compound & space group & method & result \\
\hline
Cs$_3$TeCl & P6$_3$/mmc, No. 194 & r2SCAN+rVV10 & magnetic moment 0.00 μB/atom \\
vanadium antimonide (VSb) & Cmcm, No. 63 & DFT (r2SCAN) & theoretical density 6.82 g/cm3; E$_{hull}$ (compound itself excluded from the hull) -36 meV atom⁻¹; cohesive energy E$_c$ 3.88 eV per atom; density of states at the Fermi energy 0.18 per eV per atom \\
Cu$_3$MoO$_6$ & P1, No. 1 & a learned potential, which relaxed it where DFT didn't & average atomic volume at the MLIP-relaxed geometry 10.78 Å³ per atom; formation energy after relaxation with a machine-learned potential only -1.185 eV per atom; E$_{hull}$ (ML potential only, no DFT relaxation) 78 meV atom⁻¹ \\
CuMn(BO$_3$)$_2$ & P-1, No. 2 & DFT (r2SCAN) & max. atomic moment 2.48 Bohr magnetons; μ_0M_s 0.27 T; energy by which FM order is favored over the best competing order -15 meV per magnetic atom \\
Ti$_2$OsIr$_5$B & P4/nmm, No. 129 & DFT (r2SCAN) & E$_{form}$ -0.70 eV per atom \\
Li2BeTeBr2 & R3m & DFT (r2SCAN) & theoretical bandgap energy 3.04 eV \\
Ag3CoCl8 & R-3 & r2SCAN+U & E$_{form}$ -0.63 eV per atom \\
CaFeSiN$_3$ & Cc, No. 9 & DFT (r2SCAN) & current spin polarization P (maximized over direction) 0.0 %; maximum altermagnetic splitting ΔE$_{max}$ 0.00 eV; mean altermagnetic band splitting 0.000 eV; E(lowest non-altermagnetic order) − E(lowest altermagnetic order) -7.2 meV per magnetic atom \\